Computed values

Calculations on MnGeS4 (C2/m) with MS0 yield a net moment of 0.49 μB per atom.

Calculations on CoNi4Cu3 (P2/m) (+2% biaxial strain in the (001) plane, other dimensions held) with PBEsol yield a net moment of 0.43 μB per atom.

With r2SCAN, we obtain for VGeO4 (I-4) a net moment of 0.17 μB per atom.

Calculations on RuF2Br2 (Cmmm) with LDA (remark: not the ground state) yield a net moment of 0.39 μB per atom.

With AM05, we obtain for FeCu3F7 (Cmmm) (remark: doubtful: the cells may be in different spin or electronic states, so their differences needn't come from the stated change) a net moment of 0.45 μB per atom.

Calculations on BaLaNiSbO6 (Cm) (at 8 GPa) with PBEsol yield a net moment of 0.20 μB per atom.

Calculations on CoAgCu6 (Pmm2) with PBEsol yield a net moment of 0.00 μB per atom.

Calculations on EuZnSbF (P4/nmm) ([001]–[100] shear strain: +2.25%) with v2-sregTM yield a net moment of 1.74 μB per atom.

With Hartree-Fock, we obtain for TlTiSe2 (C2/c) a net moment of 0.25 μB per atom.

With PBEsol, we obtain for TaV2MoO6 (R3) (+0.8% isotropic strain within the (0001) plane) (remark: doubtful: the cells may differ in a second way, such as a distortion that only some of them made, so their differences needn't come from the stated change) a net moment of 0.31 μB per atom.

Calculations on RbNaMnH6 (F-43m) with PBEsol yield a net moment of 0.33 μB per atom.

With PBEsol, we obtain for MnGaAl3 (Imma) (-0.75% biaxial strain in the (001) plane) a net moment of 0.11 μB per atom.